Simulation summary

* clean m-ZrO<sub>2</sub>(-111), C atom (bonded to H and 2 C; one of 5 alike) of intact adsorbed aniline, coverage 0.75 per nm²: r2SCAN ΔSCF on r2SCAN+rVV10 geometries (remark: not checked against measurements) core-level C 1s binding-energy shift (relative to C bonded to H and 2 C in gaseous aniline, 1.39 and 1.39 Å from its heavy neighbours) -0.05 eV, initial-state part of the C 1s shift (relative to C bonded to H and 2 C in gaseous aniline, 1.39 and 1.39 Å from its heavy neighbours) 1.10 eV, final-state (screening) part of the C 1s shift (relative to C bonded to H and 2 C in gaseous aniline, 1.39 and 1.39 Å from its heavy neighbours) -1.15 eV
* O-vacancy defect near the interface between Al<sub>2</sub>O<sub>3</sub> and Al<sub>0.25</sub>Ga<sub>0.75</sub>N(0001), 0.8 Å into the amorphous Al2O3 from interface 1, the Ga face, (0001), of Al0.25Ga0.75N against Al2O3, total charge +2, reaction: H in the O vacancy + H on a nearby anion → the vacancy + H2: HSE06 + transition-state theory with a kT/h prefactor (remark: one path at one site in one model; not checked against measurements) order of magnitude, log10(k/s⁻¹), of the forward rate with zero-point vibrational energy correction at 125 °C -0.5, order of magnitude, log10(k/s⁻¹), of the forward rate with zero-point vibrational energy correction at 400 °C 5.2